{"formula": "perovskite-type SrTiO3 in which barium replaces 4 of the strontium atoms in 8 formula units", "case": "one quasi-random cell, (111) film clamped to the lattice of SrRuO3, space group Cc, pseudocubic axes a ≤ b ≤ c, single domain at 0 K and fixed strain", "xc": "DFT-PBEsol", "remark": "the same calculation in r2SCAN+rVV10 missed its lab check; for one orientation of the dopants; seems to include a switch that may be irreversible; the cell is polar, so this may be a frozen ferroelectric's response; omits the quantum motion that keeps real SrTiO3 non-polar", "out-of-plane differential permittivity averaged over fields from −1 to +1 MV/cm": 368, "induced polarization along the film normal at E = 1 MV/cm (stiffer bias polarity) [μC/cm2]": 6.24, "dielectric energy storage density under 1 MV/cm perpendicular to the film for the stiffer field sign [J/cm³]": 2.91}
{"formula": "SrHfO3 (perovskite, 8 f.u.) with 1 Mg-for-Hf and 1 W-for-Hf substitutions", "case": "lowest-energy ordering found, stress-free, P-1 symmetry, pseudocubic a ≤ b ≤ c, single-domain clamped crystal at 0 K", "xc": "r2SCAN+rVV10 with PBEsol's Born charges and ε∞", "remark": "not checked against measurements", "relative permittivity εr in the a direction from the D–E chord between ±1 MV/cm": 38.4, "polarization change ΔP along a under an applied field of 1 MV/cm [μC/cm2]": 3.31, "dielectric energy density under a field of 1 MV/cm applied along a [J/cm³]": 1.64}
{"formula": "anatase TiO2 with 1 Y for Ti and 1 interstitial Li in 16 formula units", "case": "lowest arrangement found, stress-free, space group P1, the ideal anatase cell's axes a ≤ b, single domain at 0 K and fixed strain", "xc": "r2SCAN+rVV10 with PBEsol's Born charges and ε∞", "remark": "this method missed its lab check; seems to include a switch that may be irreversible; the cell is polar, so this may be a frozen ferroelectric's response", "effective k value along b over ±1 MV/cm": 93.7, "b-axis induced polarization at E = 1 MV/cm (stiffer bias polarity) [μC/cm2]": 5.26, "energy storage density at 1 MV/cm along b, in the stiffer direction [J/cm³]": 2.59, "field-induced polarization at 1 MV/cm along b in the softer sense [μC/cm2]": 11.15, "ESD at 1 MV/cm along b (softer bias polarity) [J/cm³]": 2.75}
{"formula": "perovskite CaTiO3 with 1 Mg for Ti and 2 Nb for Ti in 8 formula units", "case": "lowest arrangement found, stress-free, space group P1, pseudocubic axes a ≤ b ≤ c, single domain at 0 K and fixed strain", "xc": "DFT-PBEsol", "remark": "the same calculation in r2SCAN+rVV10 missed its lab check; the cell is polar, so this may be a frozen ferroelectric's response; r2SCAN+rVV10 overestimates undoped CaTiO3's permittivity", "effective k value along b over ±1 MV/cm": 150, "b-axis induced polarization at E = 1 MV/cm (stiffer bias polarity) [μC/cm2]": 11.32, "energy storage density at 1 MV/cm along b, in the stiffer direction [J/cm³]": 4.46, "field-induced polarization at 1 MV/cm along b in the softer sense [μC/cm2]": 15.04, "ESD at 1 MV/cm along b (softer bias polarity) [J/cm³]": 4.35}